optB88-vdW//rev-vdW-DF2 predicts that Cu(CH3CH(CH2)CH3) adsorbed on Al-terminated θ-CuAl2(001) (remark: the same calculation in rev-vdW-DF2 missed its lab check) has a ΔE_f (vs. Cu(s), CH4(g), H2(g)) of 2.37 eV. ωB97M-V//r2SCAN+rVV10 gives H2O adsorbed on aminated monoclinic HfO2(001), with 3.8 bridging NH2 and 3.8 bridging OH per nm² (coverage 0.95 per nm², intact) (remark: not checked against measurements; the surface is metastable, as it has a lower form; at best metastable, as a reacted form is lower in r2SCAN+rVV10) an E_ads (negative for stable adsorption) of -0.87 eV. ωB97M-V//ωB97X-D3(BJ) gives the gas-phase dissociation HfMeF3⁺ → HfMeF2 + F⁺ (remark: not checked against measurements) a fragmentation energy at 0 K of 14.52 eV. ωB97M-V//r2SCAN+rVV10 gives the reaction In* + 3 F* + H(Me2amd)(g) → In vacancy + InF2(Me2amd)(g) + HF(g) (Me2amd = N,N'-dimethylacetamidinate) at a top In atom (originally bonded to 6 F) on InF3(01-12) (1.17 nm² cell) (remark: r2SCAN+rVV10 missed its lab check on which materials etch) an overall reaction energy, normalized per atom removed of 4.12 eV. rev-vdW-DF2 gives CHC on N/Ru(0001) at an N precoverage of 5.9 atoms/nm² (1.02 nm² cell) a smallest bond length between C of the adsorbate and Ru of the surface of 1.99 Å, an intramolecular C–C bond length of the adsorbed species of 1.37 Å and a C–H bond length in the adsorbate of 1.09 Å. r2SCAN+rVV10 predicts that tBuNH2 adsorbed on bare W(110) (coverage 0.88 per nm², intact) has a slab deformation energy of 0.13 eV, an adsorbate deformation energy of 0.08 eV, an interaction energy of the strained adsorbate and surface in the distortion/interaction analysis of -1.81 eV and an E_ads,nl (nonlocal dispersion part of the adsorption energy) of -0.48 eV. PBEsol on rescaled r2SCAN geometries predicts that the C_i–P_Cu defect pair in copper in Fm-3m (108-site supercell, 3.37 Å apart, sharing 3 host neighbours, C beside 6 Cu) (remark: not checked against measurements) has a binding energy of the complex (positive if association is favoured) of -0.094 eV. r2SCAN on r2SCAN+rVV10 geometries gives a C atom (in C2H7NSi; bonded to 3 H and N; one of 2 alike) of the adsorbed product of the step O-H* + O-SiH(NMe2)2* → (O)2SiH(NMe2)* + HNMe2 (earlier: SiH(NMe2)3 binds at O-H and loses NMe2 as HNMe2) on am-SiO2 with a surface OH concentration of 4.1 per nm² (coverage 0.69 per nm²) (remark: one small patch, and a learned potential made the glass; the surface is metastable, as it has a lower form; the product may have lower forms) a ground-state partial charge on C from Bader analysis of 0.39 e, a final-state partial charge on C from Bader analysis, including the charge of the core hole of -0.75 e, an increase in the adsorbate's Bader electron population with the core hole (an overestimate of the charge transfer) of 0.08 and a CLS_max − CLS_min for C 1s over like atoms (initial state) of 0.07 eV. r2SCAN+SOC predicts that La2NiGa10 in I4/mmm (r2SCAN structure) has a Sharvin conductance per unit area through the (001) plane of 0.141 ×10¹⁵ S/m², a Sharvin conductance per unit area through the (100) plane of 0.305 ×10¹⁵ S/m², a Sharvin conductance per unit area through the (110) plane of 0.286 ×10¹⁵ S/m², a Sharvin conductance per unit area through the (101) plane of 0.302 ×10¹⁵ S/m² and a Sharvin conductance per unit area through the (111) plane of 0.285 ×10¹⁵ S/m². rev-vdW-DF2 gives substitutional Zn at a top-layer Si site of the Si-terminated TaSi2(10-12) surface (remark: this method missed its lab check on pure metals) a substitutional formation energy E_form (Zn supplied by solid zinc, Si removed to solid silicon) of 1.06 eV and a segregation energy relative to the equivalent site 4.2 Å below the surface (negative if this site is favored) of 0.04 eV. harmonic transition-state theory on optB88-vdW//rev-vdW-DF2 predicts that the reaction Hf(NH3)CpCl2* → Hf(NH3)CpCl* + Cl* on Hf/N-terminated HfN(100) (remark: the same calculation in rev-vdW-DF2 missed its lab check on barriers; the program warned about an electronic state) has a base-10 logarithm of the forward reaction rate constant in s⁻¹ at 200 °C of 9.1, a base-10 logarithm of the forward reaction rate constant in s⁻¹ at 300 °C of 9.8, a base-10 logarithm of the forward reaction rate constant in s⁻¹ at 400 °C of 10.3 and a log10 k_b (s⁻¹ per site, unit coverages) at 300 °C of 8.6. ωB97M-V//ωB97X-D3(BJ) predicts that gas-phase CO elimination from MoH(CO)2⁻ yielding MoH(CO)⁻ (remark: not checked against measurements; a ground state's spin is unsure) has a fragmentation energy at 0 K of 2.12 eV.